First-principles data

crystal & symmetry & functional & remark & result \\
\hline
ZrAgAu6 & C2/m & r²SCAN & - & states at the Fermi level 0.38 per eV per atom \\
K3Ta(O2)4 & I-42m & r²SCAN & - & bulk modulus 38 GPa \\
AgB$_{2}$AsO$_{6}$ & C2/c, #15 & r2SCAN+rVV10 & - & hole mass (along c) 3.7 m_e \\
Sr$_{3}$Ce$_{3}$NpN$_{8}$ & R$\bar{3}$m, #166 & r²SCAN & - & largest spin moment within a sphere 1.10 μB \\
MgAgAl$_{2}$ & Cmcm, #63 & r²SCAN & - & volume 18 Å³ per atom \\
MnPtCl$_{6}$ & C2, #5 & r2SCAN+U+rVV10 & - & elastic constant (C46) -0.5 GPa \\
B-type thulium disilicate & - & r²SCAN & 4f levels left out & gap slope with pressure 32.1 meV/GPa; calculated gap slope with log volume -4.30 eV; calculated least direct gap slope with log volume -4.76 eV; hydrostatic bulk modulus 134 GPa \\
Sr$_{5}$In$_{2}$Sn & I4/mcm, #140 & r²SCAN & - & plasma frequency 1.54 eV; rms Fermi velocity 2.35 ×10⁵ m/s; resistivity times mean free path 55.9 ×10⁻¹⁶ Ω m²; lowest plasma frequency 0.93 eV; highest plasma frequency 1.76 eV; resistivity times mean free path along best axis 44.3 ×10⁻¹⁶ Ω m² \\
RbNaMg2Sb2 & P4mm & HSE & - & calculated least direct gap 1.54 eV; calculated band gap with spin-orbit coupling 1.31 eV; calculated least direct gap with spin-orbit coupling 1.34 eV \\
Ba$_{4}$CeZr$_{3}$O$_{12}$ & Im$\bar{3}$m, #229 & r2SCAN + SOC & - & valence spin splitting 0.00 meV; valence spin splitting coefficient α 0.00 eV Å; conduction spin splitting 0.00 meV; conduction spin splitting coefficient α 0.00 eV Å \\
Ba$_{2}$PtAu$_{3}$Ge$_{4}$ & P$\bar{4}$m2, #115 & r²SCAN & - & states at the Fermi level per eV per atom of its element (Ba 5d) 0.52; states at the Fermi level per eV per atom of its element (Pt 5d) 0.44; states at the Fermi level per eV per atom of its element (Au 5d) 0.14; states at the Fermi level per eV per atom of its element (Ge 4s) 0.073; states at the Fermi level per eV per atom of its element (Ge 4p) 0.55 \\
HfPd$_{2}$Al$_{5}$ & I4/mmm, #139 & r²SCAN & - & states at the Fermi level per eV per atom of its element (Hf 5d) 0.25; states at the Fermi level per eV per atom of its element (Pd 4d) 0.17; states at the Fermi level per eV per atom of its element (Al 3p) 0.13 \\
TlBiP2S7 & P21/c & r²SCAN & - & electrons per atom (filled shells, P 3p) 2.8; electrons per atom (filled shells, S 3p) 4.5; band centre from the valence band top (filled shells, S 3p) -2.30 eV \\
Pd$_{4}$CuSb & C2/m, #12 & r²SCAN & - & electrons per atom (filled shells, Sb 5p) 3.2; band centre from the Fermi level (filled shells, Sb 5p) -4.87 eV \\
cubic antiperovskite Ca$_{3}$PN & - & r²SCAN & - & bulk over shear modulus 1.18; longitudinal sound speed 7.44 km/s; transverse sound speed 4.69 km/s; mean sound speed 5.16 km/s; Debye temperature 559 K; minimum lattice thermal conductivity 1.2 W/(m K) \\
LaInO3 & P21/m & r²SCAN & - & electron mass (at 8° from c) 0.47 m_e; electron mass (along b) 0.48 m_e; electron mass (at 8° from the normal to the bc plane) 0.53 m_e \\